First-principles data

(100) facet of LiF, reaction Li(acac)* → Li vacancy + Li(acac)(g) at a top Li atom (originally bonded to 5 F), 1.18 nm² cell; HSE06-D3(BJ)//r2SCAN+rVV10 (remark: not checked against measurements); desorption energy of the etch product 2.65 eV
Mo adsorbed on free-standing single-layer 2H-WS2; r2SCAN+rVV10 (remark: the same atoms are lower as another defect; not checked against measurements); formation energy when neutral (from bcc Mo) 5.17 eV
gas-phase electron-impact dissociative ionization TaF(NH2) + e⁻ → NH2⁺ + TaF + 2e⁻; r2SCAN-D4//ωB97X-D3(BJ) (remark: not checked against measurements; a ground state's spin is unsure); thermochemical threshold energy at 0 K 15.83 eV
wurtzite GaN (P63mc), As on Ga's site, in its lowest form at each charge; DD-r2SCAN (remark: not checked against measurements); lowest principal value of the elastic dipole (positive if it expands the crystal) (charge 0) 3.3 eV; middle principal value of the elastic dipole (positive if it expands the crystal) (charge 0) 3.3 eV; highest principal value of the elastic dipole (positive if it expands the crystal) (charge 0) 16.0 eV
gas-phase ion-pair formation e⁻ + Hf(MeCp)(NMe2) → Hf(NMe2)⁺ + MeCp⁻ + e⁻; B2GP-PLYP-D3(BJ)//ωB97X-D3(BJ) (remark: not checked against measurements; a ground state's spin is unsure); thermochemical threshold energy at 0 K 8.36 eV
stepped Mo(321) with one Mo atom at a depth of 0.7 Å replaced by B; rev-vdW-DF2 (remark: this method missed its lab check on pure metals); substitution energy (B taken from gaseous BH3 minus 3/2 H2, Mo returned to solid Mo) -0.47 eV; segregation energy (from the like site 4.0 Å deep, negative if this site is favored) -1.36 eV
interstitial hydrogen in amorphous indium gallium zinc oxide (In:Ga:Zn = 3:2:1), mean over 4 sites with 2 In around the hydroxyl's O, Fermi level at the conduction band minimum, against ½H2; HSE06 (remark: a learned potential made the glass; not checked against measurements); formation energy (charge +1) -0.70 eV
gas-phase abstraction from SnCl2 by SiH3 to form SnCl and SiH3Cl; PBE0-D3(BJ)//ωB97X-D3(BJ); reaction enthalpy at 298 K -49.6 kJ/mol
gas-phase dissociative electron attachment e⁻ + Zr(OMe)4(CO) → Zr(OMe)3(CO) + OCH3⁻; r2SCAN-D4//ωB97X-D3(BJ) (remark: not checked against measurements); thermochemical threshold energy at 0 K 2.56 eV
2-atom Pd cluster on Ru(0001), with a full layer of H in fcc hollows, lowest form found, including any reaction with the surface; RPBE (remark: the same calculation in r2SCAN+rVV10 missed its lab check; it reacts with the surface, and a lower structure may well be missing; this method wrongly makes the bulk metal magnetic); energy per atom relative to the bulk metal 0.44 eV
H-containing amorphous SiOCN (11 at.% H, simulated as Si40O40N18C10H14), one H2 molecule, at one cell's bottleneck, in a ring of 8 Si, 1 C, 2 N and 5 O atoms, centred 2.15 Å from the nearest atom of the undisturbed glass, closest contact H to H 2.09 Å; r2SCAN+rVV10 (remark: not checked against measurements; the glass is a bond-switching model; the top is approximate, as no saddle converged); barrier to permeation (highest point of the easiest path through the glass, relative to the free gas) 0.06 eV; barrier to diffusion (highest point of the easiest path through the glass, relative to the lowest site) 0.19 eV; zero-point correction to the barrier to permeation 0.09 eV
orthorhombic N2OSi2 (Cmc21), F–vacancy defect pair (FO–VN), charge -1, spin 1/2, about C1 symmetry, nucleus: O with 2 Si at 1.63 to 1.64 Å, 4.39 Å from the atom with the most spin; HSE06; net p spin on the atom (in its PAW sphere) 0.004 electrons
acidic hydrolysis of the Si-Si bond of Si(SiH3)(OH)2-SiH3 (Si cluster model) by H3O⁺(aq), 3 further explicit waters, etchant at 1 mol/L, direct path with no adduct; ωB97M-V/C-PCM//B3LYP-D4 (remark: this method missed its lab check; probably too high, as the hydronium must stay beside the bond); Gibbs energy of the reactant complex relative to the separated reactants (25 °C) 30.5 kJ/mol; Gibbs energy of the transition state relative to the separated reactants (Si-O forms, Si-Si breaks and 3 H transfers, 25 °C) 155.9 kJ/mol; Gibbs energy of the product complex relative to the separated reactants (25 °C) -65.1 kJ/mol
beta-Ga2O3, Sr incorporated on the Ga sublattice (SrGa), in its lowest form at each charge; HSE06 (remark: not checked against measurements); lowest principal value of the elastic dipole (positive if it expands the crystal) (charge -1, Fermi level at the valence band top) 17.8 eV; middle principal value of the elastic dipole (positive if it expands the crystal) (charge -1, Fermi level at the valence band top) 19.7 eV; highest principal value of the elastic dipole (positive if it expands the crystal) (charge -1, Fermi level at the valence band top) 24.2 eV
Si_S defect in a free-standing 2H-MoS2 monolayer; r2SCAN+rVV10 + spin-orbit coupling (remark: such values missed their lab check); transition level above valence band (+2/+1) -0.69 eV; transition level below conduction band (+2/+1) 2.42 eV; transition level relative to the vacuum level (+2/+1) -6.82 eV; transition level above valence band (+1/0) -0.36 eV; transition level below conduction band (+1/0) 2.09 eV; transition level relative to the vacuum level (+1/0) -6.49 eV
ferroelectric Pca2_1 Hf0.5Zr0.5O2(001) film sandwiched between W(110) electrodes under short-circuit conditions, 6 cation planes thick, ordered alloy, bcc W strained to fit the film, abrupt single-domain model, polarization counted from cubic fluorite, at the interface that the polarization points toward; r2SCAN+rVV10 (remark: not checked against measurements); distance from the film's outermost cations to the electrode's first plane 2.55 Å; buckling of the electrode's first plane 0.32 Å; Bader charge of the nearer half of the electrode -0.09 e/nm²; mean Bader charge of the film's outermost O -1.26 e; greatest height of the film's O beyond its outermost cations 0.89 Å
gas-phase reaction AsH2(OMe) → AsH2 + OMe; a collision-limit estimate on CCSD(T)//PBE0-D3(BJ) (remark: not checked against measurements); log10 of an upper bound on the high-pressure rate constant in s⁻¹ (200 °C) -12.3; log10 of an upper bound on the high-pressure rate constant in s⁻¹ (300 °C) -7.0; log10 of an upper bound on the high-pressure rate constant in s⁻¹ (400 °C) -3.3
atomic Ru adsorbed on Al-terminated RuAl(100) precovered with 5.6 CH3 per nm², 1.07 nm² cell; rev-vdW-DF2; net Bader charge on the adsorbate -1.07 e; work function change on adsorption -0.49 eV; highest harmonic wavenumber of the adsorbate 237 cm-1
amorphous InGaZnO_x (In/Ga/Zn molar ratio 2/2/1), O atom (of a hydroxyl; neighbours Ga at 1.92 Å (which has 5 O), Zn at 2.00 Å (4 O); H at 0.995 Å; 1.0 Å from the defect) at interstitial H (charge +1; as a hydroxyl; nearest metals Ga at 2.3 Å, Zn at 2.5 Å, Zn at 2.9 Å, In at 3.0 Å and In at 3.1 Å); r2SCAN with a full core hole (remark: such values missed their lab check; a learned potential made the glass); shift of the onset of the O K-edge absorption (relative to the same atom without the defect) 1.93 eV; shift of the centroid of the O K-edge absorption (relative to the same atom without the defect) 0.86 eV
MeNH2 adsorbed on amorphous HfO2 with 6.7 OH per nm², coverage 0.84 per nm², intact; rev-vdW-DF2//r2SCAN+rVV10 (remark: not checked against measurements; one small patch, and a learned potential made the glass); adsorption energy (negative if bound) -1.10 eV
single gas-phase pair of neutral H and Bi atoms, lowest electronic state found, head-on collision, by centre-of-mass energy; scalar-relativistic PBE0 (remark: not checked against measurements; lacks spin-orbit coupling, which matters here); distance of closest approach (at 1 eV) 1.283 Å; distance of closest approach (at 3 eV) 1.198 Å; distance of closest approach (at 10 eV) 1.028 Å; distance of closest approach (at 30 eV) 0.816 Å; distance of closest approach (at 100 eV) 0.574 Å
an isolated pair of neutral Li and Ta atoms, lowest electronic state found, the interaction energy over the bare nuclei's repulsion; scalar-relativistic r2SCAN (remark: not checked against measurements; lacks spin-orbit coupling, which matters here); screening function (1.3 Å apart) 0.00342; screening function (1.4 Å apart) 0.00254; screening function (1.5 Å apart) 0.00195; screening function (1.6 Å apart) 0.00148; screening function (1.8 Å apart) 0.000539; screening function (2 Å apart) -0.000113
magnesium and niobium co-doped zinc blende GaN, 16.7 at.% Mg and 8.33 at.% Nb on the cation sublattice, stress-free, one quasi-random Ga36Mg8Nb4N48 cell; PBEsol (remark: the same calculation in HSE06 missed its lab check); computed band gap (counting any defect levels) 0.78 eV
cubic Si (Fd-3m), In substituting for Si at the (111) coherent twin boundary, charge -1; r2SCAN (VASP) (remark: not checked against measurements); segregation energy (on the site nearest the fault plane, negative if bound) -0.071 eV
gas-phase dissociative ionization e⁻ + GeH2(thf) → GeH2⁺ (as loosely held pieces) + THF + 2 e⁻, thf: tetrahydrofuran; r2SCAN-D4//ωB97X-D3(BJ) (remark: not checked against measurements); thermochemical threshold energy at 0 K 9.74 eV
gas-phase reaction Rh(EtCp)(cod) → Rh(cod) + EtCp, cod: 1,5-cyclooctadiene; PBE0-D3(BJ); shortest Rh-C distance to the leaving ligand in the reactant 2.212 Å; longest Rh-C distance to the leaving ligand in the reactant 2.283 Å; total Wiberg-Mayer bond order to the leaving ligand 1.07; Bader charge on the leaving ligand in the reactant -0.25 e; electronic dissociation energy to unrelaxed fragments 426 kJ/mol
an adlayer of SiH on Ru/Si-terminated CsCl-type RuSi(110), 0.97 nm² cell; optB88-vdW//rev-vdW-DF2 (remark: not checked against measurements; the surface itself rearranges); mean formation energy per adsorbate (6.2 per nm², against SiH4(g) and H2(g)) -0.60 eV; mean formation energy per adsorbate (10.3 per nm², against SiH4(g) and H2(g)) -0.38 eV; mean formation energy per adsorbate (12.3 per nm², against SiH4(g) and H2(g)) -0.25 eV; mean formation energy per adsorbate (14.4 per nm², against SiH4(g) and H2(g)) -0.16 eV; mean formation energy per adsorbate (16.5 per nm², against SiH4(g) and H2(g)) 0.02 eV
ClF3 on an a-Si3N4 slab with 4.3 NH2 and 4.3 NH per nm², coverage 0.86 per nm², reacted: split into FCl (unbound) and 2 × F (on Si), 2 Cl-F bonds opened; RPBE-D3//r2SCAN+rVV10 (remark: not checked against measurements; one small patch, and a learned potential made the glass; the surface is metastable, as it has a lower form; other products may be lower); reactive adsorption energy from the gas (negative if exothermic) -4.10 eV
wurtzite AlN (P63mc), O–Zn defect pair (ON–ZnAl), in its lowest form at each charge; HSE06 (remark: not checked against measurements); lowest principal value of the elastic dipole (positive if it expands the crystal) (charge +1, Fermi level at the valence band top) 1.6 eV; middle principal value of the elastic dipole (positive if it expands the crystal) (charge +1, Fermi level at the valence band top) 2.7 eV; highest principal value of the elastic dipole (positive if it expands the crystal) (charge +1, Fermi level at the valence band top) 6.7 eV
NiSi-on-NiSi(111) thermal ALD (Ni/Si-terminated surface) with Ni(iPr-dad)2 in the first half-cycle and SiH3CH3 in the second, doses: 10 Pa for 2 s then 100 Pa for 10 s, with 5 s purges, iPr-dad: 1,4-diisopropyl-1,4-diazabutadiene; a mean-field microkinetic model on RPBE//rev-vdW-DF2 (worse than guessing on published processes) (remark: this model missed its lab check; growth from the precursor alone may be false; the model has no sink for the precursor's carbon, so any that stays limits growth; no growth of NiSi; that may be false, as this functional puts deposition too far uphill); net Ni growth per cycle (100 °C) 0.00 atoms/nm²; net Si growth per cycle (100 °C) 0.00 atoms/nm²; net Ni growth per cycle (200 °C) 0.00 atoms/nm²; net Si growth per cycle (200 °C) 0.00 atoms/nm²
amorphous InGaZnO_x (In/Ga/Zn molar ratio 1/2/1), O atom (bonded to 2 Ga and 1 Zn; 2.57 Å from the defect) at an O vacancy (charge +2; the missing O was bonded to 2 Ga and 1 Zn; nearest metals Zn at 2.2 Å, Ga at 2.3 Å, Ga at 2.6 Å, Zn at 3.3 Å and Zn at 3.5 Å); r2SCAN (remark: such values missed their lab check; a learned potential made the glass); quadrupole coupling C_Q of ¹⁷O 5.96 MHz; field-gradient asymmetry η 0.53
single interstitial Ag atom in a-Ti38B25N37, relaxed from the largest voids, mean over sites; RPBE on r2SCAN geometries (remark: the same calculation in r2SCAN missed its lab check; a learned potential made the glass; single hops understate the barrier to diffusion); barrier of the easiest single hop 1.15 eV; solution energy at the easiest hop's saddle (against bulk Ag) 3.18 eV